crystal, case, theory, mean nearest-neighbour distance [Å], distance between the outermost atomic planes [Å], a-axis length [Å], first-shell ⟨d⟩ at the S site [Å]
BiSbS3, two-dimensional structure, PBE, 2.755, 6.577, 3.988, 2.834